First-principles data

Formula	Symmetry	measured	Theory	Result
titanium disilicide	I4$_1$/amd	TiSi2 (orthorhombic, pseudo-tetragonal): density 3.85 g/cm³ (X-ray density)	r2SCAN meta-GGA	density 4.07 g/cm³; energy above competing phases -16 meV/atom; cohesive energy 5.22 eV/atom; states at Fermi level 0.28 per eV per atom
ScAuSi	P-6m2	-	r2SCAN meta-GGA	density 8.46 g/cm³; energy above competing phases -57 meV/atom; cohesive energy 4.83 eV/atom; states at Fermi level 0.12 per eV per atom
Mg$_2$Se$_3$S	R$\bar{3}$	-	SCAN	density 4.08 g/cm³
iron(III) tantalate	P$\bar{4}$2$_1$m	-	r2SCAN meta-GGA	density 7.53 g/cm³; energy above competing phases 8 meV/atom; cohesive energy 6.50 eV/atom
Li$_3$TlF$_6$	P2$_1$/c	-	r2SCAN+rVV10	density 5.23 g/cm³; energy above competing phases 67 meV/atom; cohesive energy 3.95 eV/atom
CsTi$_{15}$AlSn$_4$Bi$_4$	Amm2	-	r2SCAN+rVV10	density 6.55 g/cm³; cohesive energy 4.42 eV/atom; states at Fermi level 0.72 per eV per atom
CsLiO	Pnma	-	optB86b-vdW	density 4.49 g/cm³; energy above competing phases 42 meV/atom
HgTi$_{11}$Ge$_{11}$WO$_{48}$	Amm2	-	r2SCAN meta-GGA	density 5.60 g/cm³; energy above competing phases 52 meV/atom
NiZr(BO$_3$)$_2$	R$\bar{3}$	-	r2SCAN+U	density 4.55 g/cm³; energy above competing phases 13 meV/atom
BaHg$_2$ZnTe$_4$	I$\bar{4}$2m	-	r2SCAN+rVV10	density 7.11 g/cm³; energy above competing phases 81 meV/atom; cohesive energy 2.57 eV/atom; states at Fermi level 0.09 per eV per atom
RhSiTe	Pbca	-	r2SCAN+rVV10	density 7.59 g/cm³; energy above competing phases -2 meV/atom; cohesive energy 4.95 eV/atom
LiCa$_4$B$_3$N$_6$	Im$\bar{3}$m	density 2.626 g/cm³ (cubic, X-ray density)	r2SCAN meta-GGA	density 2.65 g/cm³; energy above competing phases -41 meV/atom; cohesive energy 5.43 eV/atom